crystal; symmetry; case; functional; average volume per atom [Å^3/atom]
RuNbC2; P-6m2; at 6 GPa; PBEsol; 11.9